{"formula": "amorphous Ga-Zn oxide (Ga:Zn = 5:1)", "case": "Ga atom (bonded to 4 O at 1.79 to 1.89 Å) (the lower in coupling of 2 such), defect-free, quenched sample 3", "xc": "HSE06 on r2SCAN geometries", "remark": "such values missed their lab check; a learned potential made the glass", "⁷¹Ga quadrupole coupling C_Q (eQV_zz/h) [MHz]": -26.6}
{"formula": "In-Ga-Zn oxide (amorphous, 1:4:1 metal atomic ratio)", "case": "Ga atom (bonded to 4 O at 1.82 to 1.86 Å) (the 3rd highest in coupling of 3 such), pristine, quenched model 5", "xc": "HSE06 on r2SCAN geometries", "remark": "such values missed their lab check; a learned potential made the glass", "⁷¹Ga quadrupole coupling C_Q (eQV_zz/h) [MHz]": 11.6}